sellaite (MgF₂), Mn_Mg by HSE06 -> nearest-neighbor Mn-F distance (charge state +2) 1.81 Å, Mn displacement from the ideal lattice site, charge state +2 0.00 Å, nearest-neighbor Mn-F distance (charge state +1) 1.83 Å, Mn displacement from the ideal lattice site, charge state +1 0.00 Å, nearest-neighbor Mn-F distance (charge state 0) 2.06 Å, Mn displacement from the ideal lattice site, charge state 0 0.00 Å